Computed values

We ran r2SCAN on the pair of off-center substitutional F atoms on Ru sites in ruthenium (Ru) [P6<sub>3</sub>/mmc] (96-site supercell, 2.34 Å apart on lattice sites 2.65 Å apart, no shared host neighbours, one F beside 2 Ru, the other beside 3 Ru) and found that its change in relaxation volume upon pair formation is -1.0 Å³, its max. displacement of a matrix atom is 0.08 Å, its q<sub>Bader</sub>(F), lower of 2 distinct values is -0.68 e, its higher of the 2 different partial charges on fluorine from Bader analysis is -0.67 e, its shorter of the 2 distinct F–Ru nearest-neighbour distances is 2.11 Å and its distance from fluorine to the closest ruthenium atom (greater of 2 distinct values) is 2.13 Å.

When the Mg-P complex formed by replacing two Cu atoms with one Mg and one P in copper (Cu) [Fm-3m] (supercell of 108 sites, pair distance 3.58 Å, ideal sites 3.57 Å apart, 4 shared host neighbours) is calculated with r2SCAN, the change in relaxation volume upon pair formation is 0.6 Å³, the max. displacement of a matrix atom is 0.07 Å, the Mg Bader charge is 1.53 e, the minimum Mg-Cu distance is 2.57 Å, the displacement of Mg from the ideal lattice site is 0.03 Å and the P Bader charge is -0.57 e.